Computed values

Tl2TeO3 (P3) | an optimally tuned hybrid with spin-orbit coupling | theoretical VBM–CBM gap: 3.61 eV
NbSe2I2 (C2/m), start: r²SCAN | GW (G₀W₀@r2SCAN) | theoretical VBM–CBM gap: 2.00 eV